Simulation summary

## monoclinic barium bismuthate in C2/m
PBEsol results
lowest ω_opt(Γ) (< 0 if imaginary): 49.32 cm-1

## antifluorite lithium telluride in Fm3̄m
HSE06 results
lowest ω_opt(Γ) (< 0 if imaginary): 252.1 cm-1

## 1T-vanadium diselenide, +4.5% shear deformation between [11̄00] and [112̄0]
r²SCAN+D3(BJ) results
lowest ω_opt(Γ) (< 0 if imaginary): 140.9 cm-1

## B11 AgTi, uniaxially strained by +0.8% along [110]
HSE06 results
lowest ω_opt(Γ) (< 0 if imaginary): 86.84 cm-1

## O₂SbY₂ in I4/mmm
MACE-MPA-0 (machine-learned potential) results
lowest ω_opt(Γ) (< 0 if imaginary): 58.39 cm-1

## YRuIr in Imma, -1.5% biaxial strain in the (001) plane
PBEsol results
lowest ω_opt(Γ) (< 0 if imaginary): 77.10 cm-1

## AlN₄Sc₃ in Pm3̄m, under an applied pressure of 6 GPa
r²SCAN results
lowest ω_opt(Γ) (< 0 if imaginary): -78.42 cm-1

## Al₂In₃SbTe₆ in C2/m
r²SCAN results
lowest ω_opt(Γ) (< 0 if imaginary): 42.57 cm-1

## CsRbS₄Y₂ in P6̄m2
PBEsol+SOC results
lowest ω_opt(Γ) (< 0 if imaginary): 46.70 cm-1

## TaPtAl in F-43m
EAM (force field) results
lowest ω_opt(Γ) (< 0 if imaginary): 120.6 cm-1

## L21 AlPd₂Zr, under biaxial strain of +2% in the (001) plane
EAM (force field) results
lowest ω_opt(Γ) (< 0 if imaginary): 121.7 cm-1

## BaN₂Ta in R3̄m
r²SCAN results
lowest ω_opt(Γ) (< 0 if imaginary): 58.33 cm-1

## AgLiPd₂Zr₂ in Amm2
HSE06 results
lowest ω_opt(Γ) (< 0 if imaginary): 21.67 cm-1

## Mo2Si3C5 in R3m, -1% biaxial strain in the (0001) plane
PBEsol results
lowest ω_opt(Γ) (< 0 if imaginary): 68.46 cm-1

## boron iodide (BI₃) in P6₃/m, under an applied pressure of 4 GPa
rVV10 results
lowest ω_opt(Γ) (< 0 if imaginary): 45.90 cm-1

## AsIn₅P₃Sb in Cm, (001) plane strained biaxially by +2.25%, remaining dimensions unchanged
PBEsol results
lowest ω_opt(Γ) (< 0 if imaginary): 43.45 cm-1

## Ba₄O₅Pb in I4
PBEsol results
lowest ω_opt(Γ) (< 0 if imaginary): -53.20 cm-1
average high-frequency dielectric constant: 5.014
static refractive index n(0) averaged over directions: 2.239
signed birefringence (n_ε − n_ω): -0.052

## BTi₂ in R3̄m
PET-OMat-S (machine-learned potential) results
lowest ω_opt(Γ) (< 0 if imaginary): 236.2 cm-1

## CdMg₅Te₆ in P31m
PBEsol results
lowest ω_opt(Γ) (< 0 if imaginary): 34.08 cm-1
average high-frequency dielectric constant: 5.972
static refractive index n(0) averaged over directions: 2.444
signed birefringence (n_ε − n_ω): 0.023

## potassium hydrogen sulfide (KHS) in P2₁/m
HSE06 results
lowest ω_opt(Γ) (< 0 if imaginary): 55.15 cm-1

## Cd₇Se₆Te in R3m
PBEsol results
lowest ω_opt(Γ) (< 0 if imaginary): 17.61 cm-1

## B₂C₈HgN₈ in P3̄m1
PET-MAD-S 1.6+D3(BJ) (machine-learned potential) results
lowest ω_opt(Γ) (< 0 if imaginary): 41.55 cm-1

## Cu3PSe4 in I-42m
r²SCAN results
lowest ω_opt(Γ) (< 0 if imaginary): 54.37 cm-1

## CdI2-type silicon disulfide
vdW-DF3-opt2 results
lowest ω_opt(Γ) (< 0 if imaginary): 229.8 cm-1